With r2SCAN+rVV10, we obtain for C12H8CaN2O6 in P21/c a hole mass (at 13° from the normal to the ab plane) of 2.5 m_e, a hole mass (along b) of 6.6 m_e and a hole mass (at 13° from a) of 8.2 m_e. Calculations on Ca3Pd8Cu in R3m with r²SCAN yield a permittivity at 633 nm (ε1) of -7.2 and a permittivity at 633 nm (ε2) of 15. Calculations on K2BeO2 in P21/c with r²SCAN yield a bulk modulus of 40 GPa. With r²SCAN, we obtain for PbYAgS3 in C2/m an energy above hull of 23 meV/atom, a cohesive energy of 4.35 eV/atom, a density of 5.97 g/cm³ and a formation energy with spin-orbit coupling of -1.198 eV/atom. With r²SCAN, we obtain for Li4TbY3S8 in R-3m a formation energy of -2.1 eV per atom. Calculations on YRuAl11 in C2/m with r²SCAN yield an elastic constant (C44) of 50.0 GPa, an elastic constant (C55) of 55.5 GPa, an elastic constant (C66) of 52.1 GPa, an elastic constant (C15) of -0.6 GPa, an elastic constant (C25) of -11.0 GPa and an elastic constant (C35) of 2.2 GPa. With r²SCAN, we obtain for MgPd6Si4 in P-6m2 a volume of 15 Å³ per atom. With r2SCAN+rVV10 shifted to the HSE06 gap, we obtain for Cs3Ce2TbS6 in C2/m a refractive index at long wavelengths of 2.02, an electronic permittivity of 4.06, a refractive index at 589 nm of 2.07, a birefringence at long wavelengths of 0.062, a birefringence at 589 nm of 0.072 and a Abbe number of 24.